At the one-shot HSE06 on r²SCAN+rVV10 orbitals and geometries level, a vacuum-separated ZrO2 (001) slab containing 6 cation planes and constructed from the non-centrosymmetric orthorhombic structure (space group Pca2_1) (polarization along the c axis, 1×2 cell, 2 added OH⁻ ions on the positive face and 2 added H⁺ ions on the negative face, 1 Ta_Zr with 1 N_O in the 53 Å² cell, dopants in the outer cation layer of the positive polar surface) (remark: the same calculation in r2SCAN+rVV10 missed its lab check; includes a lasting rearrangement of the host) shows an E_seg relative to the middle of the film (negative means favorable) of -1.128 eV per Ta.